Relaxed structures from a DFT study of these cases:
- a layer of atomic O on the Si-terminated NbSi2(10-12) surface; 9.8 O atoms/nm²
- subsurface interstitial O under the Si-terminated NbSi2(10-12) surface
- inward diffusion of O at the Si-terminated NbSi2(10-12) surface
- outward diffusion of O at the Si-terminated NbSi2(10-12) surface
- the transition state for diffusion of O into the Si-terminated NbSi2(10-12) surface

They can include metastable forms, forms that only their symmetry keeps from distorting, and reference structures, such as a clean host or a free molecule. Many lattices were held, and may come from another functional. Learned potentials proposed many of the starting structures, and made any amorphous part.

A slab (24 Nb, 10 O and 52 Si atoms), relaxed in rev-vdW-DF2 with the first 24 atoms held:
86
Lattice="9.6135 0 0 0 10.6258 0 0 0 23.9" pbc="T T F"
Si 1.15 6.619 5.537
Si 5.957 6.619 5.537
Si 3.553 10.208 5.5
Si 8.36 10.208 5.5
Si 2.403 2.51 5.987
Si 7.21 2.51 5.987
Si 3.657 5.579 6.362
Si 8.464 5.579 6.362
Nb 1.202 9.098 6.381
Nb 6.008 9.098 6.381
Nb 0 1.47 6.812
Nb 4.807 1.47 6.812
Nb 1.202 4.468 7.243
Nb 6.008 4.468 7.243
Si 3.657 7.987 7.262
Si 8.464 7.987 7.262
Si 2.403 0.43 7.637
Si 7.21 0.43 7.637
Si 3.553 3.358 8.124
Si 8.36 3.358 8.124
Si 1.15 6.947 8.087
Si 5.957 6.947 8.087
Si 0 9.874 8.573
Si 4.807 9.874 8.573
Si 1.257 2.3 8.919
Si 6.06 2.299 8.917
Nb 3.595 5.841 8.977
Nb 8.39 5.838 8.982
Nb 2.389 8.822 9.421
Nb 7.201 8.822 9.421
Nb 3.61 1.193 9.823
Nb 8.413 1.192 9.832
Si 1.251 4.716 9.818
Si 6.049 4.728 9.829
Si 9.6 7.809 10.237
Si 4.807 7.811 10.263
Si 3.566 3.687 10.648
Si 8.343 3.679 10.645
Si 1.145 0.085 10.744
Si 5.954 0.066 10.74
Si 2.378 6.644 11.139
Si 7.181 6.639 11.192
Nb 1.21 2.577 11.519
Nb 6.012 2.557 11.512
Si 3.67 9.687 11.556
Si 8.461 9.674 11.592
Nb 9.563 5.576 11.938
Nb 4.77 5.613 11.982
Si 3.636 1.462 12.441
Si 8.503 1.455 12.419
Nb 1.199 8.558 12.412
Nb 5.979 8.549 12.522
Si 2.378 4.558 12.746
Si 7.165 4.552 12.78
Si 5.942 0.423 13.31
Si 1.157 0.396 13.378
Si 3.496 7.48 13.418
Si 8.441 7.49 13.369
Si 4.83 3.338 13.631
Si 9.591 3.407 13.613
Si 1.219 6.348 14.027
Nb 3.592 9.997 14.107
Nb 8.436 10.018 14.194
Si 6.031 6.274 14.264
Nb 7.233 2.341 14.484
Nb 2.38 2.478 14.556
Nb 3.656 5.19 14.869
Nb 8.403 5.191 15.06
Si 5.609 8.771 15.274
Si 4.72 1.373 15.373
O 8.431 1.141 15.636
Si 0.488 1.25 15.831
Si 8.266 7.639 15.935
Si 3.337 7.66 15.919
O 2.32 8.97 15.918
O 7.182 9.001 15.92
Si 5.495 3.685 15.988
O 2.321 3.989 16.021
O 7.179 3.824 16.111
Si 0.666 9.347 16.074
Si 1.35 5.349 16.199
O 4.789 8.052 16.604
O 2.595 6.394 16.762
O 9.551 5.039 16.874
O 9.541 8.117 16.924
O 0.811 0.104 17.002

A slab (24 Nb, 10 O and 52 Si atoms), relaxed in rev-vdW-DF2 with the first 24 atoms held:
86
Lattice="9.6135 0 0 0 10.6258 0 0 0 23.9" pbc="T T F"
Si 1.15 6.619 5.537
Si 5.957 6.619 5.537
Si 3.553 10.208 5.5
Si 8.36 10.208 5.5
Si 2.403 2.51 5.987
Si 7.21 2.51 5.987
Si 3.657 5.579 6.362
Si 8.464 5.579 6.362
Nb 1.202 9.098 6.381
Nb 6.008 9.098 6.381
Nb 0 1.47 6.812
Nb 4.807 1.47 6.812
Nb 1.202 4.468 7.243
Nb 6.008 4.468 7.243
Si 3.657 7.987 7.262
Si 8.464 7.987 7.262
Si 2.403 0.43 7.637
Si 7.21 0.43 7.637
Si 3.553 3.358 8.124
Si 8.36 3.358 8.124
Si 1.15 6.947 8.087
Si 5.957 6.947 8.087
Si 0 9.874 8.573
Si 4.807 9.874 8.573
Si 1.253 2.307 8.93
Si 6.063 2.304 8.926
Nb 3.592 5.836 8.98
Nb 8.399 5.835 8.979
Nb 2.389 8.825 9.419
Nb 7.202 8.825 9.422
Nb 3.604 1.199 9.821
Nb 8.415 1.195 9.847
Si 1.254 4.714 9.828
Si 6.061 4.725 9.824
Si 4.798 7.802 10.233
Si 9.603 7.803 10.234
Si 1.137 0.086 10.733
Si 5.945 0.083 10.718
Si 3.567 3.685 10.666
Si 8.348 3.681 10.659
Si 7.2 6.638 11.162
Si 2.398 6.657 11.153
Nb 6.009 2.571 11.545
Si 3.673 9.697 11.541
Nb 1.214 2.571 11.555
Si 8.466 9.689 11.596
Nb 4.802 5.608 11.968
Nb 9.582 5.564 11.959
Si 3.642 1.469 12.43
Si 8.474 1.462 12.446
Nb 1.186 8.566 12.408
Nb 6.008 8.572 12.406
Si 7.199 4.539 12.781
Si 2.4 4.57 12.763
Si 5.96 0.374 13.299
Si 1.138 0.367 13.397
Si 3.54 7.453 13.356
Si 8.423 7.491 13.351
Si 4.86 3.319 13.742
Si 9.571 3.419 13.664
Si 1.246 6.418 14.052
Nb 3.56 9.934 14.102
Si 6.028 6.408 14.204
Nb 8.346 9.986 14.227
Nb 7.198 2.33 14.509
Nb 2.422 2.503 14.546
Nb 3.698 5.234 14.853
Nb 8.43 5.312 15.034
Si 4.786 1.293 15.266
Si 5.334 8.533 15.336
O 8.424 1.087 15.683
Si 0.472 1.308 15.692
Si 6.019 4.359 15.694
O 2.376 8.975 15.785
Si 8.13 7.733 15.864
O 6.933 8.974 15.85
O 2.376 3.986 16.024
Si 1.373 5.314 16.166
O 9.35 8.87 16.273
O 9.559 5.02 16.826
O 2.594 6.328 16.831
O 4.634 8.058 16.883
Si 1.149 9.433 16.862
O 0.987 0.398 17.027
Si 3.028 7.905 16.96
O 1.939 8.58 18.056

A slab (24 Nb, 10 O and 52 Si atoms), relaxed in rev-vdW-DF2 with the first 24 atoms held:
86
Lattice="9.6135 0 0 0 10.6258 0 0 0 23.9" pbc="T T F"
Si 1.15 6.619 5.537
Si 5.957 6.619 5.537
Si 3.553 10.208 5.5
Si 8.36 10.208 5.5
Si 2.403 2.51 5.987
Si 7.21 2.51 5.987
Si 3.657 5.579 6.362
Si 8.464 5.579 6.362
Nb 1.202 9.098 6.381
Nb 6.008 9.098 6.381
Nb 0 1.47 6.812
Nb 4.807 1.47 6.812
Nb 1.202 4.468 7.243
Nb 6.008 4.468 7.243
Si 3.657 7.987 7.262
Si 8.464 7.987 7.262
Si 2.403 0.43 7.637
Si 7.21 0.43 7.637
Si 3.553 3.358 8.124
Si 8.36 3.358 8.124
Si 1.15 6.947 8.087
Si 5.957 6.947 8.087
Si 0 9.874 8.573
Si 4.807 9.874 8.573
Si 1.253 2.304 8.931
Si 6.058 2.303 8.929
Nb 3.598 5.837 8.977
Nb 8.399 5.838 8.98
Nb 2.388 8.83 9.422
Nb 7.201 8.827 9.413
Nb 3.604 1.195 9.832
Nb 8.413 1.198 9.837
Si 1.264 4.712 9.814
Si 6.059 4.727 9.825
Si 9.604 7.806 10.237
Si 4.803 7.802 10.252
Si 1.139 0.097 10.739
Si 5.941 0.078 10.73
Si 3.566 3.683 10.666
Si 8.334 3.676 10.651
Si 2.406 6.665 11.152
Si 7.197 6.652 11.168
Nb 1.202 2.584 11.549
Nb 6.005 2.572 11.549
Si 3.667 9.692 11.56
Si 8.457 9.69 11.572
Nb 9.581 5.556 11.907
Nb 4.804 5.6 11.959
Si 3.613 1.494 12.445
Si 8.48 1.468 12.433
Nb 1.197 8.577 12.41
Nb 5.986 8.563 12.461
Si 2.407 4.549 12.758
Si 7.202 4.55 12.798
Si 5.954 0.383 13.303
Si 8.402 7.457 13.323
Si 1.157 0.387 13.402
Si 3.504 7.437 13.416
Si 4.861 3.311 13.746
Si 9.567 3.451 13.67
Si 1.219 6.39 13.966
Nb 3.567 9.925 14.127
Nb 8.379 9.984 14.144
Si 6.06 6.408 14.204
Nb 7.216 2.322 14.499
Nb 2.413 2.486 14.597
Nb 3.697 5.224 14.849
Nb 8.462 5.404 15.052
Si 4.778 1.282 15.282
Si 5.513 8.667 15.351
O 8.46 1.114 15.615
O 0.018 8.959 15.627
Si 6.026 4.378 15.679
Si 0.492 1.27 15.898
O 7.108 9.051 15.856
O 2.341 4.06 16.031
Si 1.385 5.428 16.145
Si 8.337 7.882 16.289
Si 3.132 8.16 16.294
O 2.653 6.497 16.526
O 9.579 5.18 16.849
O 4.749 8.067 16.752
Si 0.595 9.317 17.185
O 0.642 0.322 17.263
O 2.112 8.8 17.458
O 8.995 8.382 17.815

A slab (24 Nb, 10 O and 52 Si atoms), relaxed in rev-vdW-DF2 with the first 24 atoms held:
86
Lattice="9.6135 0 0 0 10.6258 0 0 0 23.9" pbc="T T F"
Si 1.15 6.619 5.537
Si 5.957 6.619 5.537
Si 3.553 10.208 5.5
Si 8.36 10.208 5.5
Si 2.403 2.51 5.987
Si 7.21 2.51 5.987
Si 3.657 5.579 6.362
Si 8.464 5.579 6.362
Nb 1.202 9.098 6.381
Nb 6.008 9.098 6.381
Nb 0 1.47 6.812
Nb 4.807 1.47 6.812
Nb 1.202 4.468 7.243
Nb 6.008 4.468 7.243
Si 3.657 7.987 7.262
Si 8.464 7.987 7.262
Si 2.403 0.43 7.637
Si 7.21 0.43 7.637
Si 3.553 3.358 8.124
Si 8.36 3.358 8.124
Si 1.15 6.947 8.087
Si 5.957 6.947 8.087
Si 0 9.874 8.573
Si 4.807 9.874 8.573
Si 1.259 2.308 8.918
Si 6.066 2.299 8.92
Nb 3.59 5.845 8.985
Nb 8.394 5.847 8.98
Nb 2.392 8.823 9.421
Nb 7.202 8.813 9.418
Nb 3.61 1.193 9.822
Nb 8.421 1.195 9.829
Si 1.259 4.726 9.819
Si 6.049 4.729 9.831
Si 0.013 7.808 10.284
Si 4.792 7.805 10.265
Si 3.577 3.688 10.644
Si 8.346 3.684 10.635
Si 1.157 0.088 10.717
Si 5.941 0.065 10.737
Si 7.182 6.648 11.164
Si 2.365 6.689 11.167
Nb 1.21 2.58 11.514
Nb 6.017 2.567 11.527
Si 8.445 9.685 11.541
Si 3.658 9.69 11.571
Nb 9.575 5.555 11.946
Nb 4.764 5.621 11.982
Si 3.665 1.462 12.429
Si 8.475 1.486 12.399
Nb 5.959 8.548 12.516
Nb 1.127 8.596 12.631
Si 2.423 4.508 12.746
Si 7.197 4.535 12.773
Si 1.19 0.511 13.248
Si 5.939 0.405 13.306
Si 8.305 7.39 13.345
Si 3.461 7.467 13.53
Si 9.603 3.402 13.643
Si 4.895 3.273 13.733
Si 1.242 6.214 14.041
Nb 8.414 9.971 14.047
Nb 3.619 10.016 14.119
Si 6.058 6.316 14.191
Nb 7.248 2.303 14.479
Nb 2.442 2.426 14.564
O 0.555 9.056 14.847
Nb 3.702 5.136 14.869
Nb 8.453 5.283 15.038
Si 5.68 8.82 15.264
Si 4.842 1.343 15.357
O 8.509 1.068 15.564
Si 6.035 4.303 15.722
Si 0.54 1.243 15.79
O 7.299 9.007 15.862
Si 3.499 7.598 16.047
O 2.419 3.906 16.06
Si 1.449 5.262 16.226
Si 8.219 7.575 16.201
Si 0.945 9.177 16.439
O 2.544 8.862 16.522
O 5.016 7.945 16.599
O 0.002 4.997 16.848
O 2.726 6.276 16.79
O 0.794 0.084 16.958
O 9.487 8.154 17.143

A slab (24 Nb, 10 O and 52 Si atoms), relaxed in rev-vdW-DF2 with the first 24 atoms held:
86
Lattice="9.6135 0 0 0 10.6258 0 0 0 23.9" pbc="T T F"
Si 1.15 6.619 5.537
Si 5.957 6.619 5.537
Si 3.553 10.208 5.5
Si 8.36 10.208 5.5
Si 2.403 2.51 5.987
Si 7.21 2.51 5.987
Si 3.657 5.579 6.362
Si 8.464 5.579 6.362
Nb 1.202 9.098 6.381
Nb 6.008 9.098 6.381
Nb 0 1.47 6.812
Nb 4.807 1.47 6.812
Nb 1.202 4.468 7.243
Nb 6.008 4.468 7.243
Si 3.657 7.987 7.262
Si 8.464 7.987 7.262
Si 2.403 0.43 7.637
Si 7.21 0.43 7.637
Si 3.553 3.358 8.124
Si 8.36 3.358 8.124
Si 1.15 6.947 8.087
Si 5.957 6.947 8.087
Si 0 9.874 8.573
Si 4.807 9.874 8.573
Si 1.254 2.299 8.921
Si 6.06 2.3 8.926
Nb 3.599 5.836 8.974
Nb 8.398 5.835 8.985
Nb 2.389 8.83 9.423
Nb 7.203 8.826 9.423
Nb 3.606 1.191 9.831
Nb 8.408 1.195 9.842
Si 1.256 4.714 9.818
Si 6.059 4.719 9.822
Si 4.81 7.809 10.245
Si 9.594 7.81 10.235
Si 3.568 3.676 10.647
Si 1.143 0.103 10.731
Si 5.945 0.078 10.742
Si 8.338 3.672 10.661
Si 2.396 6.662 11.126
Si 7.197 6.635 11.174
Nb 1.195 2.577 11.522
Nb 5.997 2.566 11.545
Si 3.679 9.698 11.568
Si 8.464 9.68 11.591
Nb 4.789 5.594 11.95
Nb 9.576 5.568 11.932
Si 8.468 1.454 12.447
Nb 1.211 8.602 12.374
Si 3.605 1.455 12.472
Nb 6.023 8.558 12.451
Si 2.399 4.504 12.736
Si 7.185 4.537 12.789
Si 5.94 0.362 13.338
Si 1.15 0.397 13.431
Si 3.621 7.485 13.371
Si 8.408 7.489 13.372
Si 9.573 3.401 13.634
Si 4.829 3.293 13.724
Si 1.452 6.477 13.816
Nb 3.545 9.922 14.147
Si 6.034 6.36 14.206
Nb 8.403 9.989 14.208
Nb 7.193 2.317 14.519
Nb 2.37 2.547 14.608
Nb 3.666 5.207 14.822
Nb 8.396 5.244 15.058
Si 4.739 1.305 15.289
O 0.713 6.263 15.321
Si 5.365 8.606 15.443
O 8.429 1.131 15.662
Si 5.94 4.34 15.708
Si 0.491 1.248 15.853
O 2.229 8.688 15.929
O 6.983 8.973 15.936
O 2.259 4.192 16.048
Si 8.134 7.697 16.007
Si 0.631 9.253 16.11
Si 3.12 7.274 16.379
Si 1.22 5.333 16.67
O 4.597 7.953 16.819
O 0.872 0.053 16.949
O 9.35 4.749 16.935
O 9.339 8.208 17.055
O 2.122 6.455 17.512

A slab (24 Nb, 10 O and 52 Si atoms), relaxed in rev-vdW-DF2 with the first 24 atoms held:
86
Lattice="9.6135 0 0 0 10.6258 0 0 0 23.9" pbc="T T F"
Si 1.15 6.619 5.537
Si 5.957 6.619 5.537
Si 3.553 10.208 5.5
Si 8.36 10.208 5.5
Si 2.403 2.51 5.987
Si 7.21 2.51 5.987
Si 3.657 5.579 6.362
Si 8.464 5.579 6.362
Nb 1.202 9.098 6.381
Nb 6.008 9.098 6.381
Nb 0 1.47 6.812
Nb 4.807 1.47 6.812
Nb 1.202 4.468 7.243
Nb 6.008 4.468 7.243
Si 3.657 7.987 7.262
Si 8.464 7.987 7.262
Si 2.403 0.43 7.637
Si 7.21 0.43 7.637
Si 3.553 3.358 8.124
Si 8.36 3.358 8.124
Si 1.15 6.947 8.087
Si 5.957 6.947 8.087
Si 0 9.874 8.573
Si 4.807 9.874 8.573
Si 1.251 2.317 8.925
Si 6.058 2.316 8.922
Nb 8.382 5.841 8.989
Nb 3.582 5.859 8.993
Nb 2.337 8.838 9.367
Nb 7.217 8.823 9.419
Nb 3.589 1.206 9.837
Nb 8.407 1.21 9.846
Si 1.243 4.721 9.831
Si 6.048 4.731 9.835
Si 4.92 7.707 10.163
Si 9.605 7.805 10.254
Si 6.056 0.171 10.646
Si 1.049 0.092 10.712
Si 3.549 3.705 10.658
Si 8.341 3.69 10.655
Si 2.381 6.656 11.172
Si 7.162 6.659 11.204
O 4.464 8.862 11.353
Nb 1.202 2.582 11.551
Nb 5.989 2.586 11.556
Si 8.429 9.672 11.635
Si 3.232 9.966 11.705
Nb 4.778 5.579 12.019
Nb 9.569 5.575 11.958
Si 8.481 1.467 12.458
Si 3.647 1.574 12.476
Nb 1.164 8.57 12.452
Nb 6.007 8.522 12.704
Si 7.2 4.546 12.789
Si 2.373 4.568 12.779
Si 5.917 0.406 13.316
Si 1.096 0.432 13.429
Si 8.453 7.487 13.445
Si 3.473 7.478 13.521
Si 9.578 3.411 13.665
Si 4.871 3.345 13.769
Si 1.198 6.354 14.065
Si 6.074 6.319 14.228
Nb 8.409 10.027 14.248
Nb 3.506 10.073 14.257
Nb 7.198 2.347 14.519
Nb 2.375 2.495 14.594
Nb 3.668 5.178 14.91
Nb 8.422 5.272 15.054
Si 4.826 1.331 15.341
Si 5.586 8.882 15.363
O 8.411 1.179 15.689
Si 0.471 1.26 15.849
Si 5.992 4.351 15.762
Si 3.307 7.659 15.991
Si 8.221 7.698 16.034
O 2.289 8.979 15.998
O 7.155 9.068 16.036
O 2.334 4 16.076
Si 1.358 5.361 16.238
Si 0.633 9.373 16.154
O 4.773 8.059 16.639
O 9.527 5.045 16.853
O 2.565 6.41 16.851
O 9.507 8.157 17.022
O 0.796 0.145 17.054

A slab (24 Nb, 10 O and 52 Si atoms), relaxed in rev-vdW-DF2 with the first 24 atoms held:
86
Lattice="9.6135 0 0 0 10.6258 0 0 0 23.9" pbc="T T F"
Si 1.15 6.619 5.537
Si 5.957 6.619 5.537
Si 3.553 10.208 5.5
Si 8.36 10.208 5.5
Si 2.403 2.51 5.987
Si 7.21 2.51 5.987
Si 3.657 5.579 6.362
Si 8.464 5.579 6.362
Nb 1.202 9.098 6.381
Nb 6.008 9.098 6.381
Nb 0 1.47 6.812
Nb 4.807 1.47 6.812
Nb 1.202 4.468 7.243
Nb 6.008 4.468 7.243
Si 3.657 7.987 7.262
Si 8.464 7.987 7.262
Si 2.403 0.43 7.637
Si 7.21 0.43 7.637
Si 3.553 3.358 8.124
Si 8.36 3.358 8.124
Si 1.15 6.947 8.087
Si 5.957 6.947 8.087
Si 0 9.874 8.573
Si 4.807 9.874 8.573
Si 1.25 2.294 8.926
Si 6.055 2.287 8.93
Nb 3.6 5.834 9.001
Nb 8.388 5.832 8.979
Nb 2.383 8.829 9.419
Nb 7.201 8.833 9.41
Nb 3.597 1.185 9.833
Nb 8.408 1.188 9.847
Si 1.234 4.708 9.817
Si 6.072 4.71 9.807
Si 4.823 7.85 10.163
Si 9.59 7.811 10.221
Si 3.554 3.662 10.648
Si 8.334 3.67 10.651
Si 1.13 0.092 10.752
Si 5.939 0.06 10.763
Si 2.274 6.634 11.096
Si 7.193 6.637 11.175
Nb 1.193 2.593 11.535
Nb 5.985 2.559 11.542
Si 3.625 9.713 11.602
Si 8.457 9.686 11.6
Nb 4.829 5.552 11.927
Nb 9.552 5.558 11.959
Si 3.616 1.491 12.447
Si 8.478 1.452 12.438
Nb 1.155 8.572 12.418
Nb 5.917 8.514 12.495
Si 7.186 4.545 12.788
Si 2.403 4.563 12.775
O 4.287 7.249 12.871
Si 5.903 0.396 13.34
Si 1.096 0.405 13.393
Si 8.406 7.488 13.386
Si 4.832 3.323 13.724
Si 9.576 3.385 13.667
Si 3.019 7.666 13.873
Si 1.146 6.23 14.097
Nb 8.389 10 14.226
Nb 3.521 10.144 14.201
Si 6.089 6.264 14.376
Nb 7.199 2.321 14.495
Nb 2.381 2.446 14.592
Nb 3.646 5.143 14.938
Nb 8.416 5.239 15.08
Si 4.821 1.425 15.381
Si 5.452 8.8 15.378
O 8.395 1.149 15.645
Si 0.451 1.235 15.84
Si 5.963 4.199 15.772
O 7.062 9.022 15.919
Si 8.188 7.693 15.965
O 2.371 3.939 16.131
Si 3.196 7.668 16.224
Si 1.359 5.268 16.307
O 2.188 8.969 16.306
Si 0.549 9.375 16.291
O 4.709 8.051 16.746
O 9.507 4.957 16.875
O 2.489 6.351 16.987
O 0.673 0.188 17.127
O 9.336 8.176 17.101

A slab (24 Nb, 10 O and 52 Si atoms), relaxed in rev-vdW-DF2 with the first 24 atoms held:
86
Lattice="9.6135 0 0 0 10.6258 0 0 0 23.9" pbc="T T F"
Si 1.15 6.619 5.537
Si 5.957 6.619 5.537
Si 3.553 10.208 5.5
Si 8.36 10.208 5.5
Si 2.403 2.51 5.987
Si 7.21 2.51 5.987
Si 3.657 5.579 6.362
Si 8.464 5.579 6.362
Nb 1.202 9.098 6.381
Nb 6.008 9.098 6.381
Nb 0 1.47 6.812
Nb 4.807 1.47 6.812
Nb 1.202 4.468 7.243
Nb 6.008 4.468 7.243
Si 3.657 7.987 7.262
Si 8.464 7.987 7.262
Si 2.403 0.43 7.637
Si 7.21 0.43 7.637
Si 3.553 3.358 8.124
Si 8.36 3.358 8.124
Si 1.15 6.947 8.087
Si 5.957 6.947 8.087
Si 0 9.874 8.573
Si 4.807 9.874 8.573
Si 1.243 2.302 8.927
Si 6.058 2.308 8.933
Nb 3.574 5.84 8.988
Nb 8.363 5.826 8.979
Nb 2.383 8.818 9.429
Nb 7.189 8.805 9.452
Nb 3.582 1.198 9.831
Si 1.234 4.7 9.829
Si 6.018 4.73 9.844
Nb 8.39 1.211 9.864
Si 0.179 7.551 10.184
Si 4.788 7.808 10.281
Si 5.866 0.083 10.724
Si 1.201 0.155 10.704
Si 3.556 3.685 10.674
Si 8.303 3.697 10.656
O 8.935 8.755 11.049
Si 2.383 6.633 11.194
Si 7.135 6.625 11.209
Nb 1.178 2.601 11.548
Nb 5.97 2.575 11.561
Si 3.616 9.694 11.576
Si 8.021 9.971 11.792
Nb 4.743 5.612 12.012
Nb 9.534 5.552 11.979
Nb 1.123 8.567 12.424
Si 3.59 1.483 12.457
Si 8.485 1.598 12.486
Nb 5.887 8.564 12.574
Si 2.355 4.557 12.779
Si 7.145 4.553 12.804
Si 1.072 0.394 13.4
Si 5.859 0.443 13.365
Si 3.423 7.48 13.444
Si 8.394 7.496 13.481
Si 9.579 3.449 13.706
Si 4.809 3.31 13.757
Si 1.156 6.366 14.062
Nb 3.491 10.005 14.121
Si 6.012 6.35 14.231
Nb 8.365 10.061 14.294
Nb 7.16 2.362 14.546
Nb 2.35 2.475 14.585
Nb 3.62 5.193 14.9
Nb 8.367 5.296 15.068
Si 5.518 8.853 15.326
Si 4.716 1.344 15.377
O 8.385 1.213 15.725
Si 5.927 4.344 15.744
Si 0.448 1.252 15.847
O 2.238 8.961 15.945
Si 3.262 7.653 15.957
O 7.086 9.062 15.996
O 2.309 3.99 16.066
Si 8.153 7.688 16.073
Si 1.326 5.348 16.23
Si 0.601 9.381 16.15
O 4.713 8.072 16.627
O 2.532 6.403 16.836
O 9.499 5.037 16.853
O 9.451 8.184 17.023
O 0.789 0.147 17.057

A slab (24 Nb, 10 O and 52 Si atoms), relaxed in rev-vdW-DF2 with the first 24 atoms held:
86
Lattice="9.6135 0 0 0 10.6258 0 0 0 23.9" pbc="T T F"
Si 1.15 6.619 5.537
Si 5.957 6.619 5.537
Si 3.553 10.208 5.5
Si 8.36 10.208 5.5
Si 2.403 2.51 5.987
Si 7.21 2.51 5.987
Si 3.657 5.579 6.362
Si 8.464 5.579 6.362
Nb 1.202 9.098 6.381
Nb 6.008 9.098 6.381
Nb 0 1.47 6.812
Nb 4.807 1.47 6.812
Nb 1.202 4.468 7.243
Nb 6.008 4.468 7.243
Si 3.657 7.987 7.262
Si 8.464 7.987 7.262
Si 2.403 0.43 7.637
Si 7.21 0.43 7.637
Si 3.553 3.358 8.124
Si 8.36 3.358 8.124
Si 1.15 6.947 8.087
Si 5.957 6.947 8.087
Si 0 9.874 8.573
Si 4.807 9.874 8.573
Si 1.253 2.294 8.924
Si 6.061 2.306 8.926
Nb 3.599 5.837 8.977
Nb 8.402 5.84 8.985
Nb 2.385 8.83 9.405
Nb 7.205 8.826 9.416
Nb 3.612 1.2 9.829
Nb 8.412 1.195 9.845
Si 1.249 4.704 9.824
Si 6.075 4.732 9.825
Si 9.592 7.814 10.243
Si 4.81 7.805 10.255
Si 8.356 3.685 10.647
Si 1.127 0.085 10.747
Si 5.958 0.077 10.724
Si 3.56 3.679 10.663
Si 2.353 6.646 11.1
Si 7.183 6.676 11.172
Nb 1.218 2.58 11.529
Nb 6.016 2.56 11.549
Si 3.66 9.699 11.509
Si 8.445 9.688 11.612
Nb 4.801 5.575 11.957
Nb 9.573 5.581 11.951
Nb 1.177 8.57 12.406
Si 3.6 1.471 12.461
Si 8.51 1.454 12.454
Nb 5.927 8.584 12.548
Si 7.249 4.483 12.77
Si 2.373 4.552 12.764
Si 3.395 7.379 13.211
Si 5.966 0.466 13.295
Si 1.166 0.404 13.408
Si 8.405 7.5 13.452
Si 0.024 3.379 13.674
Si 4.882 3.292 13.75
Nb 3.568 9.881 14.008
Si 6.147 6.186 14.131
Si 1.244 6.378 14.082
Nb 8.471 10.025 14.231
Nb 7.265 2.315 14.546
Nb 2.417 2.506 14.579
O 5.291 8.673 14.62
Nb 3.741 5.263 14.799
Nb 8.46 5.252 15.054
Si 4.908 1.031 15.478
O 8.534 1.146 15.687
Si 6.012 4.3 15.744
O 2.431 8.801 15.746
Si 0.596 1.235 15.878
Si 8.284 7.711 16.018
Si 0.798 9.267 15.994
O 2.452 4.115 16.066
Si 5.596 9.364 16.112
Si 3.416 7.47 16.285
O 7.242 9.043 16.279
Si 1.488 5.46 16.364
O 9.596 5.031 16.767
O 0.984 0.011 16.94
O 0.043 8.087 16.904
O 4.637 8.351 17.052
O 2.361 6.561 17.277

A slab (24 Nb, 10 O and 52 Si atoms), relaxed in rev-vdW-DF2 with the first 24 atoms held:
86
Lattice="9.6135 0 0 0 10.6258 0 0 0 23.9" pbc="T T F"
Si 1.15 6.619 5.537
Si 5.957 6.619 5.537
Si 3.553 10.208 5.5
Si 8.36 10.208 5.5
Si 2.403 2.51 5.987
Si 7.21 2.51 5.987
Si 3.657 5.579 6.362
Si 8.464 5.579 6.362
Nb 1.202 9.098 6.381
Nb 6.008 9.098 6.381
Nb 0 1.47 6.812
Nb 4.807 1.47 6.812
Nb 1.202 4.468 7.243
Nb 6.008 4.468 7.243
Si 3.657 7.987 7.262
Si 8.464 7.987 7.262
Si 2.403 0.43 7.637
Si 7.21 0.43 7.637
Si 3.553 3.358 8.124
Si 8.36 3.358 8.124
Si 1.15 6.947 8.087
Si 5.957 6.947 8.087
Si 0 9.874 8.573
Si 4.807 9.874 8.573
Si 1.258 2.294 8.926
Si 6.057 2.299 8.92
Nb 3.596 5.845 8.986
Nb 8.397 5.845 8.974
Nb 2.39 8.83 9.42
Nb 7.204 8.82 9.421
Nb 3.605 1.187 9.838
Nb 8.413 1.19 9.837
Si 1.247 4.713 9.822
Si 6.07 4.729 9.809
Si 4.814 7.816 10.285
Si 9.599 7.821 10.252
Si 8.363 3.683 10.615
Si 5.952 0.06 10.729
Si 3.547 3.675 10.654
Si 1.133 0.09 10.751
Si 2.351 6.658 11.128
Si 7.182 6.674 11.163
Nb 1.214 2.586 11.536
Nb 5.977 2.553 11.522
Si 3.641 9.698 11.572
Si 8.45 9.687 11.597
Nb 4.788 5.588 11.907
Nb 9.566 5.573 11.958
Si 8.486 1.508 12.395
Si 3.617 1.462 12.482
Nb 1.164 8.57 12.456
Nb 5.939 8.575 12.635
Si 7.259 4.423 12.707
Si 2.398 4.585 12.789
Si 3.439 7.415 13.227
Si 5.924 0.461 13.267
Si 1.209 0.399 13.454
Si 8.384 7.468 13.459
Si 0.015 3.399 13.637
Si 4.828 3.361 13.696
Si 6.184 6.131 14.007
Si 1.215 6.371 14.114
Nb 3.637 9.887 14.121
Nb 8.451 10.074 14.186
Nb 7.222 2.283 14.485
Nb 2.425 2.55 14.626
Nb 3.767 5.397 14.865
O 5.369 8.86 14.897
Nb 8.446 5.144 14.989
Si 4.76 1.453 15.282
O 8.444 1.145 15.673
Si 5.96 4.193 15.747
Si 0.513 1.28 15.837
Si 5.341 7.544 15.943
Si 8.205 8.085 15.851
O 2.284 8.766 15.912
O 2.356 4.163 16.047
Si 0.694 9.337 16.056
Si 1.238 5.357 16.363
Si 2.961 7.313 16.501
O 6.874 7.468 16.609
O 9.35 4.87 16.766
O 9.461 8.17 16.938
O 0.889 0.098 16.957
O 4.341 7.881 17.243
O 1.877 6.462 17.436
